DFT results

Q: What does r2SCAN give for Ru4IrCu3Al6 [Amm2] (+4.5% shear strain between [001] and [010])?
A: The electronic density of states near the Fermi level (within about 0.4 eV) is 0.454 states/eV per atom, the energy difference ΔE with respect to the unstrained lattice is 4.932 meV per atom and the τ is 2.576 GPa.

Task: estimate the Stillinger-Weber (force field) result for HgCdSe2 [P3m1].
Answer: V/N 27.9 Å³/atom

Task: estimate the PET-OMAD-S (machine-learned potential) result for In2B2P3Sb [Cmm2].
Answer: Hill-averaged shear modulus G_H 18.89 GPa, Hill-averaged Young's modulus 52.48 GPa, Voigt-Reuss-Hill Poisson ratio ν_VRH 0.389, polycrystalline longitudinal elastic wave velocity v_l 4.536 km/s, transverse elastic wave velocity in the polycrystal 1.932 km/s and elastic Debye temperature θ_D 243.2 K

Q: What does PBEsol give for Sn2CGe [R3m] (uniaxial strain ∥ [1-100]: +2%, transverse dimensions constant)?
A: The mean NN distance is 2.324 Å, the shortest Sn–neighbor distance in the first coordination shell is 2.201 Å and the maximum distance from Sn to its first-shell neighbors is 2.371 Å.

Q: What does PBEsol give for ScInRb2Se4 [I-42m]?
A: The E_f is -1.17 eV atom⁻¹.

Task: estimate the PBE result for ReSeTe [P-3m1].
Answer: electronic density of states near the Fermi level (within about 0.2 eV) 0.712 states/eV per atom, spin polarization near E_F 42.63 % and highest spin moment of any atom 0.796 μ_B

Q: What does MACE-MPA-0 (machine-learned potential) give for ScTaO4 [Cmmm] (-3% biaxial strain in the (100) plane)?
A: The V/N is 11.6 Å³/atom.

Task: estimate the r2SCAN result for Pb2TeS [R-3m].
Answer: calculated density 7.808 g/cm^3, mean NN distance 3.076 Å, a-axis length 4.423 Å, lattice parameter c 21.62 Å and average Pb-site bond length (6 nearest neighbors) 3.129 Å